HSE run on Cu2HgGeSe2Te2 (space group C2), I at the Te position, 1 out of 8 finished: energy of substitution = 0.7 eV
GGA-PBEsol run on CaPtIn5 (space group P4/mmm), Cd at the In position (11-fold site), 1 out of 20 finished: energy of substitution = 0.1 eV
GGA-PBEsol run on Ga3Al4P2As5 (space group R3m), Se at the As position (site 1 of 5), 1 out of 15 finished: energy of substitution = 0.4 eV
GGA-PBEsol run on MgIn2GeN4 (space group I-42m), Cu at the Mg position, 1 out of 5 finished: energy of substitution = 3.5 eV
GGA-PBEsol run on TaNbW2Co8 (space group P3m1), Fe at the Co position (site 2 of 4), 1 out of 24 (remark: doubtful: the cells may be in different spin or electronic states, so their differences needn't come from the stated change) finished: energy of substitution = -0.1 eV
r2SCAN+rVV10 run on Ti3WZn2 (space group P4/mmm), Ga substituting for Zn, 1 in 8 finished: energy of substitution = -0.8 eV
HSE run on Cd2HgTe3 (space group Cc), Pb at the Hg position, 1 out of 6 finished: energy of substitution = 0.4 eV
optB88-vdW run on orthorhombic tungsten phosphide, Ag at the W position, 1 out of 16 (remark: doubtful: it includes the strain energy of another functional's geometry) finished: energy of substitution = 1.9 eV
PET-OMAD-S (machine-learned potential) run on Ba5SrMg4 (space group P4/mmm), Li at the Mg position (site 1 of 2), 1 out of 16 finished: energy of substitution = 0.1 eV
mBEEF run on HfZr3C4 (space group R-3m), P at the C position (next to 6 Zr), 1 out of 16 finished: energy of substitution = 0.2 eV
WC run on Sr2Fe3O3Se2 (space group Pbam), Sb substituting for Se, 1 in 8 (remark: doubtful: it includes the strain energy of another functional's geometry) finished: energy of substitution = 2.1 eV
r²SCAN run on Hg3Zn4Te7 (space group P1), Cd substituting for Hg (site 1 of 3), 1 in 6 finished: energy of substitution = -0.7 eV
LDA run on Pd3NiSe4 (space group P42/m), Bi substituting for Pd (site 1 of 2), 1 in 12 (remark: doubtful: it includes the strain energy of another functional's geometry) finished: energy of substitution = 0.7 eV
GGA-PBEsol run on BiTeO3I (space group P2_1/c), Sn at the Bi position, 1 out of 4 (remark: doubtful: it includes the strain energy of another functional's geometry) finished: energy of substitution = 0.9 eV
MACE-MPA-0 (machine-learned potential) run on Ba2CuN2 (space group I4/mmm), Rb at the Ba position, 1 out of 10 finished: energy of substitution = 2.3 eV
HSE run on MnGa4 (space group R-3m), W substituting for Mn, 1 in 6 (remark: doubtful: it includes the strain energy of another functional's geometry) finished: energy of substitution = -0.2 eV